Calculated properties

r2SCAN predicts that the (111) surface of Ge1 Mn1 Ru2 in #225 (terminated by a half-occupied layer of Ge over Ru) has a vacuum work function of 4.66 eV. r2SCAN predicts that the (101) surface of La3 N3 Pt2 Si2 in #139 (terminated by Pt over Si) has a vacuum work function of 3.46 eV. r2SCAN gives the (100) surface of D03 Ta3W (terminated by TaW over 2 Ta) a vacuum work function of 3.79 eV. r2SCAN gives the (10-10) surface of SrPd2Cu3 in P6/mmm (ending in half a plane of SrCu over Pd) a vacuum work function of 2.62 eV. r2SCAN gives the (110) surface of Ti6Rh7Al16 in Fm-3m (ending in TiAl2 (out of Ti2Al2) over 2 Al) a vacuum work function of 4.49 eV. r2SCAN predicts that the (0001) surface of Au2 Ga2 Mg1 Sr1 in #164 (terminated by Sr over Ga) has a vacuum work function of 3.03 eV. r²SCAN+rVV10 gives the (013) surface of Bi1 Ge4 Te5 in #71 (terminated by a half-occupied layer of Te over Ge) a vacuum work function of 4.36 eV. r2SCAN predicts that the (100) surface of Ge2 N1 Ru2 Sr2 in #12 (terminated by N over Sr) has a vacuum work function of 2.55 eV. r2SCAN predicts that the (100) surface of La3 Sn1 in #221 (terminated by LaSn over 2 La) has a vacuum work function of 2.64 eV. r2SCAN predicts that the (11-20) surface of Sc4AgGaAl2 in R-3m (ending in Sc4AgGaAl2 over Sc4AgGaAl2) has a vacuum work function of 3.97 eV. r2SCAN predicts that the (0001) surface of rhombohedral Cr2Se3 in R-3 (ending in half a plane of Cr over 3 Se) has a vacuum work function of 4.79 eV. r²SCAN+rVV10 predicts that the (112) surface of Cu2HgSnTe4 in I-42m (ending in 2 Te over 2 Te and Cu2HgSn) has a vacuum work function of 5.63 eV. r2SCAN gives the (001) surface of Ca1 Ir2 Si1 Zn1 in #129 (terminated by Ca over Ir) a vacuum work function of 2.95 eV. r2SCAN gives the (110) surface of Co1 Pt7 in #225 (terminated by 4 Pt over CoPt3) a vacuum work function of 5.09 eV. r2SCAN predicts that the (11-22) surface of Ga1 Pt1 Zr1 in #190 (terminated by Pt over ZrPt) has a vacuum work function of 4.13 eV. r2SCAN gives the (110) surface of C1 Mg2 Y4 in #65 (terminated by a half-occupied layer of Mg over Y) a vacuum work function of 3.17 eV. r2SCAN predicts that the (101) surface of Cu1 Pd1 Rh1 S4 in #74 (terminated by a half-occupied layer of Rh over Cu) has a vacuum work function of 4.95 eV. r2SCAN predicts that the (110) surface of full-Heusler Co2FeAl (terminated by Co2FeAl over Co2FeAl) has a vacuum work function of 4.77 eV. r2SCAN gives the (001) surface of Pd5GaAs in P4/mmm (ending in half a plane of As over 2 Pd) a vacuum work function of 5.23 eV. r2SCAN predicts that the (001) surface of Ir1 Mn1 Pt1 Ta1 in #47 (terminated by MnPt over TaIr) has a vacuum work function of 4.60 eV. r2SCAN predicts that the (010) surface of Ca3Ga3Al2 in Cmcm (ending in 2 Ca over 2 Ga) has a vacuum work function of 2.93 eV. r2SCAN predicts that the (100) surface of Ge1 Pt1 Y1 in #62 (terminated by Ge over Pt) has a vacuum work function of 4.86 eV. r2SCAN predicts that the (0001) surface of Sn1 Yb2 in #194 (terminated by a half-occupied layer of Yb over YbSn) has a vacuum work function of 2.38 eV. r²SCAN+rVV10 gives the (001) surface of Ir1 Se1 Te2 Y4 in #10 (terminated by 2 Y over IrSe) a vacuum work function of 3.35 eV. r2SCAN predicts that the (20-1) surface of Mo3 W1 in #12 (terminated by Mo over Mo, W, Mo, Mo, Mo, Mo, W and W) has a vacuum work function of 3.81 eV. r2SCAN predicts that the (001) surface of La1 Ni2 Sn2 in #139 (terminated by La over Sn) has a vacuum work function of 2.12 eV. r2SCAN gives the (011) surface of Ag2 Cu1 F8 Y1 in #2 (terminated by AgF over F) a vacuum work function of 6.56 eV. r2SCAN gives the (010) surface of MnPd3Pt2 in Cmmm (ending in PdPt over MnPd) a vacuum work function of 5.23 eV. r2SCAN predicts that the (0001) surface of GdAl3 in R-3m (ending in Gd over 3 Al) has a vacuum work function of 3.81 eV. r2SCAN gives the (20-1) surface of Cu2 Ge1 S3 Te1 Zn1 in #8 (terminated by Cu2TeS over Ge) a vacuum work function of 5.45 eV. r2SCAN predicts that the (010) surface of Cu1 Ga2 Rh1 in #67 (terminated by CuGa over RhGa) has a vacuum work function of 4.62 eV. r2SCAN gives the (100) surface of A15 V3Co (terminated by a half-occupied layer of V over V2Co) a vacuum work function of 4.28 eV.